formula & symmetry & functional & remark & E_form [eV atom⁻¹] \\
\hline
orthorhombic SrCu2O3 & Pmmn & PBEsol+D3(BJ) & doubtful: it includes the strain energy of another functional's geometry & -1.41 \\